Computed values

## amorphous SiO2 with 1.4 free OH per nm², etch step (*O)SiF3 + HCl(g) → *OH + SiClF3(g) (HCl breaking the last Si-O back bond; once the site has reacted with 2 HF), at the Si that starts bonded to F at 1.56, F at 1.57, F at 1.58 and O at 1.59 Å, whose 1.59 Å bond breaks, 1.45 nm² cell
HSE06-D3(BJ)//r2SCAN+rVV10 with a ωB97M-V cluster correction results
remark: r2SCAN+rVV10 missed its lab check on barriers; one patch of a glass that a learned potential made; one site of one small amorphous model; the surface is metastable, as it has a lower form
E(TS) − E(adsorbed reactants): 1.39 eV
energy of the transition state with respect to the infinitely separated reactants: 1.17 eV
energy barrier for the back reaction from the adsorbed product complex: 1.01 eV
overall activation barrier including desorption (largest uphill energy difference from any state to a later one): 1.39 eV